DFT results

compound  space group  case  functional  remark  result  experiment
Ba2GeO2Te2 (110)  P2_1/m  9.3-Å-thick slab  HSE12s  -  computed minimum vertical band gap 1.667 eV  -
Fe5Ir (110)  P4/mmm  7.9-Å-thick slab  GGA-PBEsol  -  E_surf 2.88 J m-2  -
Sn5Ge4Si3  P3m1  Bi substituting for Si (next to 3 Ge and 1 Sn), 1 in 9  r2SCAN+rVV10  doubtful: the moment doesn't fit the electron count, so bands are partly filled on this k-mesh  total magnetic moment per cell 0.556 μB; highest spin magnetic moment among all atomic sites 0.059 μB  -
Sc5CoAg4 (101)  P4/mmm  9.6-Å-thick slab  HSE  -  computed E_gap 0.00 eV  -
Ba3LaFe2O9  P-3m1  neutral iron vacancy (V(Fe)), supercell of 30 atoms  LDA+U  -  DOS within ~0.4 eV of E_F 0.438 states/eV per atom; spin polarisation in the vicinity of the Fermi level -35.07 %; total magnetic moment per cell 12 μB; highest spin magnetic moment among all atomic sites 2.912 μB  -
Mg3CdPdPtCu6  R3m  -  PET-OMat-S (machine-learned potential)  -  ΔH_f -0.27 eV/atom  -
Sr2PdGe2 (010)  C2/m  6.6-Å-thick slab  GGA-PBEsol  -  computed E_gap 0.00 eV  -
strontium iron niobate  P2_1/c  -  r²SCAN  not the ground state; doubtful  electron band mass 0.77 m0  -
IrZnIn2 (0001)  P6_3/mmc  8.6-Å-thick slab  HSE  doubtful: it includes the strain energy of another functional's geometry  E_surf 1.04 J m-2  -
1T-HfSe2  P-3m1  -  r2SCAN+D3(BJ)  -  lattice parameter a 3.745 Å; unit cell dimension c 6.198 Å; mass per unit volume 7.422 g/cm^3; mean distance to the closest neighbouring atom 2.662 Å; average spacing between adjacent layers 6.198 Å  a = 3.748, c = 6.159 Å (octahedral coordination), density = 7.46 g/cm³
LiLa2NbO6  P21/c  (010) surface, 5.8 Å film  HISS  -  VBM depth below vacuum 6.64 eV  -
La3TiSb5  P6_3/mcm  gallium substituting for antimony (Ga(Sb)) (8-fold site), site fraction 1/20  r²SCAN  -  ΔE_sub 1.40 eV  -